DFT results

Within HSE06 ΔSCF on r²SCAN+rVV10 geometries, a Mn atom (in C7H9Mn; bonded to 5 C, and to 2 O of the surface) of the adsorbed product of the step O-H* + Mn(EtCp)2 → O-Mn(EtCp)* + EtCpH on α-cristobalite SiO2(101) slab with single (Q3) silanols at a coverage of 4.9 nm⁻² (surface coverage 0.61 nm⁻²) (remark: not checked against measurements; the free molecule's spin state is unsure; the product may have lower forms; less sure, as electrons probably drifted into a level that the hole pulls down; about the mean of a spin-split line; less sure for a transition metal in a compound) is found to have a core-level Mn 2p3/2 binding-energy shift (relative to Mn bonded to 8 C in gaseous Mn(MeCp)(CO)3) of 0.31 eV.